First-principles data

| compound | case | method | remark | result |
|---|---|---|---|---|
| adsorbed cyclo-CCCHCH(O)CHCH on the (10$\bar{1}$5) surface of ruthenium | - | rev-vdW-DF2 | this method missed its lab check | formation energy (gas-phase references: H$_{2}$O, CH$_{4}$, H$_{2}$) 5.56 eV |
| amorphous indium zinc oxide (In:Zn = 1:5 in atomic ratio) with interstitial chlorine | at a site where it rests at charge -1 as a chloride ion, with Cl bonded to Zn at 2.55 Å, In at 2.55 Å, Zn at 2.77 Å, Zn at 2.81 Å, Fermi level at the conduction band minimum, against ½Cl2 | DD-PBE0 | a learned potential made the glass; not checked against measurements; one site in one model; includes a lasting rearrangement of the glass | E^f (q = -1) -1.21 eV |
| O at an interstitial site in amorphous In-Ga-Zn oxide (In:Ga:Zn = 1:4:1 at. ratio) | at a site where it rests at charge 0 as a peroxide ion, with O bonded to Ga at 1.92 Å, Ga at 1.95 Å, and O bonded to Ga at 2.03 Å, Zn at 2.06 Å, Fermi level at the conduction band minimum, against ½O2 | HSE06 (relaxed in HSE06) | a learned potential made the glass; not checked against measurements, and a related check on crystals missed; one site in one model | E^f (q = 0) 0.76 eV; E^f (q = -1) 0.06 eV; E^f (q = -2) -1.26 eV |
| BCl$_{2}$ on Rh(211) | - | r²SCAN+rVV10//rev-vdW-DF2 | the same calculation in rev-vdW-DF2 missed its lab check; some starts fell apart, so it may be short-lived; the slab's lower magnetic state isn't used | formation energy (gas-phase references: HCl, BH$_{3}$, H$_{2}$) -3.84 eV |
| near-interfacial H_i defect in the SiO$_{2}$-on-Si(001) structure (model #2) | 0.1 Å into the Si from interface 2, bonded to 2 Si at charge +1, bonded to 1 Si at charge -1, Fermi level at the VBM of Si, against H2 molecules | HISS | one site in one model; its depth differs with its charge; not checked against measurements | defect formation energy E$_{f}$ for q = -1 2.31 eV |
| MoO(CH$_{3}$)Cl$_{3}$ on Mo(321) | - | RPBE//rev-vdW-DF2 | the same calculation in rev-vdW-DF2 missed its lab check; some starts fell apart, so it may be short-lived | formation energy E$_{f}$ with respect to solid molybdenum and gaseous CH$_{4}$, HCl, H$_{2}$O and H$_{2}$ -3.85 eV |
| interstitial H near the Si$_{0.75}$Ge$_{0.25}$/Si(001) interface, with the Si$_{0.75}$Ge$_{0.25}$ pseudomorphic | 8.3 Å into the Si0.75Ge0.25 from interface 1, bonded to 2 Si at charge +1, bonded to 1 Si at charge -1, Fermi level at the VBM of Si0.75Ge0.25, against H2 molecules | HISS | one site in one model; not checked against measurements | defect formation energy E$_{f}$ for q = +1 0.94 eV; defect formation energy E$_{f}$ for q = 0 1.89 eV; defect formation energy E$_{f}$ for q = -1 2.36 eV |
| ScI adsorbed on the mixed aluminum/scandium-terminated (111) face of Al$_{3}$Sc already carrying 13.8 aluminum adatoms per square nanometer | surface cell area 1.16 nm² | r²SCAN+rVV10//rev-vdW-DF2 | the same calculation in rev-vdW-DF2 missed its lab check on clean surfaces | formation energy, ΔE$_{form}$, using solid Sc, HI gas and H$_{2}$ gas as references -1.94 eV; change in adsorbate binding energy from the clean surface (positive = weakened, negative = strengthened) 0.61 eV |
| AlCpCl adsorbed on Al/Co-terminated CoAl(110) | - | r²SCAN+rVV10//rev-vdW-DF2 | the same calculation in rev-vdW-DF2 missed its lab check; the slab's lower magnetic state isn't used | E$_{form}$ using solid Al and CH$_{4}$, HCl and H$_{2}$ gases as references 2.10 eV |
| a-InGaZnO (In:Ga:Zn = 3:2:1) with one O atom replaced by N | O site with bonds to Ga (1.86, 1.95 Å) and In (2.15 Å) before defect formation, ε$_{F}$ at the CBM, μ = ½E(N$_{2}$) and ½E(O$_{2}$) | HISS | a learned potential made the glass; not checked against measurements, and a related check on crystals missed; a single hole may be bound too weakly; one site in one model | E^f (q = 0) 4.40 eV |
| O at an interstitial site in amorphous In-Ga-Zn oxide (In:Ga:Zn = 10:1:1 at. ratio) | site geometry at q = 0: peroxide, O(1)–Zn 2.10 Å, O(1)–In 2.28 Å, O(2)–In 2.18, 2.19, 2.37 Å, E$_{F}$ = E$_{C}$, ½O$_{2}$ reference | HISS | a learned potential made the glass; not checked against measurements, and a related check on crystals missed; a single hole may be bound too weakly; one site in one model; includes a lasting rearrangement of the glass | E^f (q = -1) 0.58 eV |
| CH$_{2}$OH adspecies on the Si-terminated (011) surface of PtSi (cell axes b < a < c) | - | rev-vdW-DF2 | this method missed its lab check | formation energy (gas-phase references: CH$_{4}$, H$_{2}$O, H$_{2}$) 0.52 eV |